Calculations on an atomically thin sheet of CrSBr (+2.4% in-plane uniaxial strain perpendicular to the shortest lattice vector) with MS2 yield a computed bandgap energy of 1.45 eV.

With PBEsol+SOC, we obtain for AlMoPt2 [Pmm2] (remark: doubtful: it includes the strain energy of another functional's geometry) a formation energy from the elements of -0.51 eV per atom.

Calculations on L12 Ni3Fe [Pm-3m] (+2.4% biaxial strain in the (110) plane) with SevenNet-l3i5 (machine-learned potential) yield a strain-induced change in total energy of 14.12 meV atom⁻¹ and an avg. in-plane stress (+ = tension) of 8.368 GPa.

Calculations on wurtzite SiGe [P6_3mc] with PBE yield a formation energy from the elements of 0.04 eV per atom.

With PBE, we obtain for Ag3Bi [Pm-3m] an average volume per atom of 21.0 Å³ per atom.

Calculations on Hf3TiO8 [P-42m] (lattice parameters set to Hf3ZrO8 values) with PBEsol (remark: without LO-TO splitting) yield a highest-frequency Γ mode without LO–TO splitting of 712 cm⁻¹.

Calculations on RuRhNiAl [F-43m] with PET-OMat-S (machine-learned potential) yield a bulk modulus B0 of 203 GPa.

With HSE03, we obtain for KNbO3 [Pm-3m] a computed smallest direct gap of 3.092 eV.

With PBEsol, we obtain for ZrSiC2 [P3m1] ((0001)-plane biaxial strain: +1%) a strain-induced change in total energy of 2.360 meV atom⁻¹ and an avg. in-plane stress (+ = tension) of 3.010 GPa.

Calculations on Co4GeSi3 [R3] (P = 6 GPa) with PBE yield a computed bandgap energy of 0.00 eV.

With PBEsol, we obtain for Sb2GeO5 [Cmc2_1] (shear strain of +2.25% between the [100] and [001] directions) an average distance from each atom to its closest neighbor of 1.890 Å, a shortest O–neighbor distance in the first coordination shell of 1.762 Å and a longest O–X distance (X = first-shell neighbor) of 2.377 Å.

With PET-MAD-S 1.6 (machine-learned potential), we obtain for W2Ta2Ge3Si5 [Pm] a shear modulus (VRH average) of 142.3 GPa, a Young's modulus (Voigt–Reuss–Hill average) of 332.9 GPa, a Voigt-Reuss-Hill Poisson ratio ν_VRH of 0.170, a longitudinal wave speed cL in a polycrystal of 5.860 km s⁻¹, a polycrystalline shear wave velocity of 3.697 km s⁻¹ and a θD from the mean sound velocity of 497.2 K.

With PBE, we obtain for Fe2Pt2Cu3 [I4/mmm] a formation energy from the elements of -0.10 eV per atom.

With PBE+U, we obtain for LiMnAs2O7 [C2] a formation energy from the elements of -1.89 eV per atom.

Calculations on Mg2CdZnO4 [Pm] (shear strain of +1.12% between the [001] and [010] directions) with r2SCAN yield an effective mass of electrons of 0.26 mₑ.

With r2SCAN, we obtain for Co3PtSi4 [R3] (remark: doubtful: it includes the strain energy of another functional's geometry) a formation energy from the elements of -0.41 eV per atom.

With r2SCAN, we obtain for W2CSi [R-3m] a unit-cell parameter a of 2.902 Å, a length of lattice vector c of 20.72 Å, a density of 13.44 g/cm3, an average distance from each atom to its closest neighbor of 2.280 Å, a shortest Si–neighbor distance in the first coordination shell of 2.707 Å and a longest Si–X distance (X = first-shell neighbor) of 2.902 Å.

With PBE, we obtain for Mn3Co3Sn2 [P-4m2] a net spin moment of 1.47 Bohr magnetons per atom.

Calculations on Sc3TlN [Pm-3m] with MACE-MPA-0 (machine-learned potential) yield a longitudinal wave speed cL in a polycrystal of 5.624 km s⁻¹, a polycrystalline shear wave velocity of 3.468 km s⁻¹ and a θD from the mean sound velocity of 434.1 K.

With PBE, we obtain for Sn7Si5 [P3m1] a density of 4.586 g/cm3, an average distance from each atom to its closest neighbor of 2.607 Å, a unit-cell parameter a of 4.346 Å, a length of lattice vector c of 21.50 Å and a Sn-site bond length averaged over the 4 nearest neighbours of 2.731 Å.

With PET-OMat-S (machine-learned potential), we obtain for CoPd [Pmmn] ((010)-plane biaxial strain: -0.75%) an average volume per atom of 13.3 Å³ per atom.

With PBE+D3(BJ), we obtain for NbMoS2Se2 [P3m1] (+0.8% biaxial strain in the (0001) plane) an average volume per atom of 19.4 Å³ per atom.

Calculations on Ti2NbN3 [Immm] with PBE yield a longest Ti–X distance (X = first-shell neighbor) of 2.157 Å.

With r²SCAN+D3(BJ), we obtain for Sb4S3Se3 [Pm] a unit-cell parameter a of 11.36 Å, a b-axis length of 3.912 Å, a length of lattice vector c of 11.72 Å, a density of 5.229 g/cm3, an average distance from each atom to its closest neighbor of 2.570 Å and a lattice parameter β (conventional cell) of 91.68 degrees.